Simulation summary

Hg(C₂H₃N₃)(OH)(H₂O)⁺ (aq), T-shaped, singlet, ligand bound by 1 ring N, protonated at ring N; ligand, in any protonation state: 1,2,4-triazole
functional: ωB97M-V/SMD//B3LYP-D4 with no outer waters
IAO net charge q(Hg): 1.36 e
intrinsic atomic orbital charge on the 1,2,4-triazole ligand: 0.26 e
OH2 ligand group charge from intrinsic atomic orbital analysis: 0.02 e
IAO charge on the hydroxide ligand: -0.64 e
IAO partial charge of the most positively charged hydrogen atom: 0.421 e